First-principles data

solid Fe(C5H4Br)2 (C5H4Br has SMILES Brc1ccc[cH-]1), molecular crystal, space group P21, 2 formula units per primitive cell by rev-vdW-DF2 (remark: this method missed its lab check on differences between like compounds) => change in zero-point energy on sublimation -1.6 kJ/mol
sublimation Mn2(C4H14NSi2)4(s) → Mn2(C4H14NSi2)4(g) (C4H14NSi2 has SMILES C[SiH](C)[N-][SiH](C)C), molecular crystal, SG P1̄, 1 f.u./primitive cell by rev-vdW-DF2 (remark: this method missed its lab check on differences between like compounds; the crystal's bond lengths may be wrong, to judge by measurements) => change in zero-point energy on sublimation -3.8 kJ/mol